rev-vdW-DF2 run on atomic N on the ferromagnetic Co(0001) surface, the most weakly bound atom of an adsorbed layer of 10.5 N atoms/nm² (5 per cell), with the others left on the surface, most stable site finished: Δz of N from the topmost clean-surface atoms (positive outward) = 1.21 Å, N–Co NN distance = 1.74 Å, distance between N and its nearest N neighbour in the adsorbed layer = 2.63 Å, net charge on nitrogen (Bader partitioning) = -0.65 e, change in the total magnetic moment of the slab = -10.1 μB
rev-vdW-DF2 run on saddle-point configuration for an inward N hop at the Sc-terminated ScSi(010) surface, axes c < a < b, the most weakly bound atom of an adsorbed layer of 10.3 N atoms/nm² (6 per cell), with the others left on the surface, between its most stable site on the surface and that up to 2.15 Å deep finished: Δz of N from the topmost clean-surface atoms (positive outward) = -1.78 Å, N–Si NN distance = 1.81 Å, N–Sc NN distance = 2.15 Å, distance between N and its nearest N neighbour in the adsorbed layer = 3.16 Å, net charge on nitrogen (Bader partitioning) = -2.07 e